Calculated properties

| Compound | System | Functional | Remark | Result |
|---|---|---|---|---|
| thermal ALD of RhAl on Al/Rh-terminated RhAl(110) from [RhCl(CO)2]2, then Al(CH3CH(CH2)CH3)3 | doses: 10 Pa for 2 s then 100 Pa for 10 s, with 5 s purges | a mean-field microkinetic model on optB88-vdW//rev-vdW-DF2 (worse than guessing on published processes) | this model missed its lab check; growth from the precursor alone may be false; the model has no sink for the precursor's carbon, so any that stays limits growth; self-limited growth, with solid C favoured | net growth per cycle of aluminum at a deposition temperature of 200 °C 17 atoms/nm²; net growth per cycle of rhodium at a deposition temperature of 200 °C 16 atoms/nm² |
| α-alumina | Mg-on-Al substitution complexed with an Y-on-Al substitution (Mg_Al–Y_Al), charge +2, spin 3/2, about C1 symmetry, nucleus: Mg with 5 O at 1.89 to 2.41 Å, part of the defect, 2.52 Å from the atom with the most spin | r2SCAN on HSE06 geometries | - | ²⁵Mg nuclear quadrupole coupling constant 16.4 MHz; net unpaired spin inside the atomic Voronoi polyhedron -0.001 electrons |